| Compound | Case | Method | Remark | Result |
|---|---|---|---|---|
| bond-breaking step MoO₂Br₂* → MoO₂Br* + Br* on bromine-precovered molybdenum (110), 3.6 Br nm⁻² | lateral cell area: 1.12 nm² | RPBE//rev-vdW-DF2 | the saddle has no imaginary mode on a rigid slab; the layer rearranges into a higher form than its reference, and a lower one may exist | transition-state level on the energy profile, with the gas-phase reactant as zero -2.21 eV; transition-state destabilisation relative to the clean surface, both energies referenced to the gas (positive = less stable) 0.86 eV |
| the reaction SiH3Br* → SiH2Br* + H* on Si-terminated tetragonal WSi2(112) | - | RPBE//rev-vdW-DF2 | - | transition-state level on the energy profile, with the gas-phase reactant as zero 0.67 eV |
| surface reaction SiBr₃CH₃_ads → SiBr₃_ads + CH₃_ads over W(110) | - | RPBE//rev-vdW-DF2 | the path may rise further; only an estimate, as no saddle converged; further bonds break past the saddle; the top lies below the separated reactants or products | transition-state level on the energy profile, with the gas-phase reactant as zero 0.36 eV |
| reaction Ru(EtCp)2* → Ru(cyclo[C(CHCH3)CHCHCHCH])(EtCp)* + H* on Ru(0001) precovered with 7.5 NH per nm² | lateral cell area: 1.59 nm² | RPBE//rev-vdW-DF2 | any barrier to entering the layer is left out | transition-state level on the energy profile, with the gas-phase reactant as zero 2.42 eV |
| reaction Rh(C2H4)2(acac)* → Rh(CH3C(O)CHC(CH2)O)(C2H4)2* + H* on Rh(111) precovered with 23.5 B per nm² | 1.57 nm² cell, acac: acetylacetonate | rev-vdW-DF2 | this method missed its lab check on clean surfaces' barriers; the layer has a lower arrangement that the search missed; the search may have missed a lower arrangement of the layer | transition-state level on the energy profile, with the gas-phase reactant as zero -0.80 eV |
| reaction HF* → F* + H* on Si-terminated tetragonal MoSi2(112) precovered with 14.5 F per nm² | lateral cell area: 1.24 nm² | RPBE//rev-vdW-DF2 | the layer has a lower arrangement that the search missed; the surface itself rearranges; the layer rearranges into a higher form than its reference, and a lower one may exist; may include a further rebuilding of the surface | transition-state level on the energy profile, with the gas-phase reactant as zero 1.24 eV; transition-state destabilisation relative to the clean surface, both energies referenced to the gas (positive = less stable) 0.84 eV |
| reaction Ir(MeCp)(cod)* → Ir(cod)* + (MeCp)* on Ir(111) precovered with 0.6 (MeCp) per nm² | 1.61 nm² cell, cod: 1,5-cyclooctadiene | optB88-vdW//rev-vdW-DF2 | the same calculation in rev-vdW-DF2 missed its lab check on clean surfaces' barriers; any barrier to entering the layer is left out; the saddle is mainly another motion than the bond's breaking | transition-state level on the energy profile, with the gas-phase reactant as zero -0.21 eV |
| the reaction SiCl2I2* → SiCl2I* + I* on Si/Ti-terminated C54-TiSi2(131) (axes a < b < c) | - | optB88-vdW//rev-vdW-DF2 | the same calculation in rev-vdW-DF2 missed its lab check; it probably has a faster way to split | transition-state level on the energy profile, with the gas-phase reactant as zero -2.64 eV |
| reaction Cu(dmap)2* → Cu(CH3N(CH3)CH2C(CH3)O)(dmap)* + H* on Al-terminated θ-CuAl2(001) precovered with 21.9 Cu per nm² | 1.83 nm² cell, dmap: 1-dimethylamino-2-propoxide | r²SCAN+rVV10//rev-vdW-DF2 | the same calculation in rev-vdW-DF2 missed its lab check on clean surfaces' barriers; the layer has a lower arrangement that the search missed; the barrier may be far too high, as the path may not begin at the reactant's lowest pose; the surface itself rearranges; the layer rearranges into a lower form than its reference; the layer is metastable | transition-state level on the energy profile, with the gas-phase reactant as zero -3.41 eV |
| reaction SiH2Cl2* → SiH2Cl* + Cl* on Co/Si-terminated CoSi(100) precovered with 8.5 Cl per nm² | lateral cell area: 1.17 nm² | RPBE//rev-vdW-DF2 | the layer rearranges into a higher form than its reference, and a lower one may exist | transition-state level on the energy profile, with the gas-phase reactant as zero 4.41 eV |